ScPt2 (I41/amd), (116) surface by r2SCAN meta-GGA → surface energy 1.8 J/m2
Cd₃ZnTe₂Se₂ (Pmn2₁), (210)-oriented surface by r2SCAN+rVV10 → surface energy 0.4 J/m2
Sr₁₂Ti₁₀GeSiO₃₆ (P2/m), (001)-oriented surface by r2SCAN meta-GGA → surface energy 1.3 J/m2
Ru2Ir2Si3P (P21/c), (20-1) surface by r2SCAN meta-GGA → surface energy 1.9 J/m2